DFT (PBEsol) gives a (110) film of Sr2MgZn (about 14 Å thick (on the ordered crystal's own axes), with Cd for the outermost Zn) a work function φ of 2.83 eV.
r2SCAN meta-GGA predicts that the (11-20) surface of CoNi<sub>3</sub>Cu<sub>2</sub> (space group P3m1, No. 156) (t<sub>film</sub> = 3.7 Å) has a work function φ of 4.32 eV.
r2SCAN+SOC predicts that the (110) surface of Sr<sub>2</sub>Sn<sub>2</sub>Bi (space group Cmmm, No. 65) (t<sub>film</sub> = 13.1 Å) has a work function φ of 3.13 eV.
r2SCAN+SOC predicts that the (010) surface of Zr<sub>3</sub>Ti<sub>2</sub>TaN<sub>6</sub> (space group C2/m, No. 12) (t<sub>film</sub> = 4.7 Å) has a work function φ of 2.96 eV.
rev-vdW-DF2 gives the (11-20) surface of Ti<sub>3</sub>MoC<sub>4</sub> (space group R-3m, No. 166) (t<sub>film</sub> = 4.6 Å) a work function φ of 4.24 eV.
DFT-LDA predicts that the (11-20) surface of AgMnSe2 (space group R3m) (7.3 Å film) (remark: not the ground state) has a work function φ of 5.10 eV.
DFT (PBEsol) predicts that the (101) surface of Ca<sub>3</sub>Mg<sub>4</sub> (space group I4/mmm, No. 139) (t<sub>film</sub> = 3.7 Å) has a work function φ of 3.04 eV.
r2SCAN+rVV10 predicts that the (11-20) surface of Sc<sub>4</sub>PtNi<sub>2</sub>Au (space group R-3m, No. 166) (t<sub>film</sub> = 9.1 Å) has a work function φ of 3.57 eV.
r2SCAN+SOC gives the (010) surface of RhCu<sub>5</sub> (space group C2/m, No. 12) (t<sub>film</sub> = 5.4 Å) a work function φ of 4.71 eV.
vdW-DF3-opt1 gives the (10-10) surface of La<sub>2</sub>Cu<sub>3</sub>Al (space group P6<sub>3</sub>/mmc, No. 194) (t<sub>film</sub> = 14.4 Å) a work function φ of 2.58 eV.
r2SCAN+D3(BJ) gives a sheet of KOsOBr<sub>4</sub> (space group C2/m, No. 12) (number of layers: 1) a work function φ of 6.59 eV.
rev-vdW-DF2 predicts that the (100) surface of Zr<sub>2</sub>AgAl<sub>2</sub> (space group P4/mbm, No. 127) (t<sub>film</sub> = 16.6 Å) has a work function φ of 3.95 eV.
DFT (PBEsol) predicts that the (001) surface of Li<sub>2</sub>CuSn<sub>2</sub> (space group I4<sub>1</sub>/amd, No. 141) (t<sub>film</sub> = 9.6 Å) has a work function φ of 3.84 eV.
HSE06 hybrid DFT gives the (0001) surface of Ni<sub>6</sub>ZnGa<sub>8</sub> (space group R-3, No. 148) (t<sub>film</sub> = 9.7 Å) a work function φ of 4.40 eV.
DFT (PBEsol) gives the (010) surface of Zr<sub>3</sub>Ni<sub>2</sub>Si<sub>4</sub> (space group C2/m, No. 12) (t<sub>film</sub> = 7.8 Å) a work function φ of 4.40 eV.
HSE06 hybrid DFT predicts that the (10-10) surface of CoAl<sub>5</sub> (space group P-3m1, No. 164) (t<sub>film</sub> = 9.7 Å) (remark: doubtful) has a work function φ of 4.13 eV.